We ran HSE12 on FePdSb (P4/nmm) (spins up-down-up-down) (remark: doubtful) and found that its total energy with respect to the ferromagnetically initialised state is 268.9 meV per Fe atom.
We ran DFT (r2SCAN) on cubic FeIn4 (Im-3m, No. 229) (spins 120° spiral) (remark: doubtful) and found that its total energy with respect to the ferromagnetically initialised state is 187.7 meV per Fe atom.
When tetragonal BaSrFe2O6 (P4/mmm, No. 123) (spins up-up-down) is calculated with WC (remark: doubtful), the total energy with respect to the ferromagnetically initialised state is 37.18 meV per Fe atom.
When tetragonal FeBi2 (I4/mcm, No. 140) (spins up-up-down-down) is calculated with DFT (PBEsol) (remark: doubtful), the total energy with respect to the ferromagnetically initialised state is 110.3 meV per Fe atom.
When hexagonal FeNiAs (P-62m, No. 189) (spins up-up-down) is calculated with DFT (r2SCAN) (remark: doubtful), the total energy with respect to the ferromagnetically initialised state is -30.44 meV per Fe atom.
When rhombohedral Fe3SnGe (R-3m, No. 166) (spins 120° order) is calculated with DFT (r2SCAN) (remark: doubtful), the total energy with respect to the ferromagnetically initialised state is 316.7 meV per Fe atom.
When BaFeO2H (P4/mmm) (spins up-up-down) is calculated with DFT (r2SCAN) (remark: doubtful), the total energy with respect to the ferromagnetically initialised state is -162.3 meV per Fe atom.
We ran DFT (PBEsol) on tetragonal Ba2Fe2O5 (P4/mmm, No. 123) (spins up-down-up-down) (remark: doubtful) and found that its total energy with respect to the ferromagnetically initialised state is -30.25 meV per Fe atom.